Simulation summary

1. 4H-silicon carbide (space group No. 186), Co interstitial, spin magnetic moments of 2 and 1 μB in charge states +1 and 0, respectively, metastable in charge state 0: DD-r²SCAN (remark: one charge is never the lowest (negative U); such values missed their lab check) vertical defect-to-conduction-band transition energy, initial charge 0 1.98 eV, vertical emission energy for radiative capture of a hole by the defect in charge state 0 1.52 eV
2. wurtzite gallium nitride (space group No. 186), Ta-on-Ga substitution, total spin moment of 0 μB in the +2 charge state and 1 μB in the +1 charge state: DD-r²SCAN (remark: such values missed their lab check) vertical defect-to-conduction-band transition energy, initial charge +1 1.24 eV, vertical emission energy for radiative capture of a hole by the defect in charge state +1 2.45 eV